Simulation summary

| formula | space group | system | theory | remark | result |
|---|---|---|---|---|---|
| zinc-blende CdTe | F-43m | In on Cd's site next to P on Te's site, charge 0, atom: Cd with 1 P at 2.55 Å and 3 Te at 2.88 to 2.89 Å, 2.6 Å from the defect | r2SCAN ΔSCF | such values missed their lab check, which had only other elements | Cd 3d BE shift vs. pristine crystal -0.21 eV; initial-state Cd 3d binding-energy shift with respect to the pristine crystal -0.18 eV; ΔE_B(Cd 3d) due to final-state effects (vs. the pristine host) -0.03 eV |
| GaP | - | Cd_Ga–V_P center, charge -2, atom: Cd with 3 P at 2.59 to 2.74 Å and 3 Ga at 2.74 to 3.19 Å, part of the defect | HSE06 ΔSCF on r2SCAN geometries | such values missed their lab check, which had only other elements; one k-point can split like atoms by about 0.3 eV | Cd 3d core-level binding energy shift relative to substitutional Cd on the Ga site in charge state -1 -0.07 eV |
| GaN | - | Cd_Ga–V_N center, charge 0, atom: Cd with 3 N at 2.24 Å and 3 Ga at 2.84 to 2.87 Å, part of the defect | r2SCAN ΔSCF | such values missed their lab check, which had only other elements | Cd 3d core-level binding energy shift relative to substitutional Cd on the Ga site in charge state -1 1.11 eV; initial-state contribution to the Cd 3d core-level shift relative to substitutional Cd on the Ga site in charge state -1 1.48 eV; final-state contribution to the Cd 3d core-level shift relative to Cd on the Ga site in charge state -1 -0.37 eV |
| InP | - | Cd_In–V_P center, charge +2, atom: Cd with 3 P at 2.48 Å, part of the defect | r2SCAN ΔSCF | such values missed their lab check, which had only other elements; one k-point can split like atoms by about 0.3 eV | Cd 3d core-level binding energy shift relative to substitutional Cd on the In site in charge state -1 1.29 eV; initial-state contribution to the Cd 3d core-level shift relative to substitutional Cd on the In site in charge state -1 1.19 eV; final-state contribution to the Cd 3d core-level shift relative to Cd on the In site in charge state -1 0.10 eV |